First-principles data

GaP, (110)-oriented surface, d_slab = 7.7 Å / PW91 / ionization potential: 5.45 eV [observed: ionisation energy = 5.98 eV (single crystal, (110) face, 1x1 surface)]
CsTlClI (space group P4mm, tetragonal), (110)-oriented surface, d_slab = 13.7 Å / DFT-PBEsol / ionization potential: 4.88 eV
BaPbSn2S4 (space group C2/m, monoclinic), (010)-oriented surface, d_slab = 10.5 Å / DFT-PBEsol / ionization potential: 3.89 eV
1T-HfS2 (space group P-3m1, trigonal), two-dimensional structure, 1-layer-thick film / DFT (LDA) / ionization potential: 6.53 eV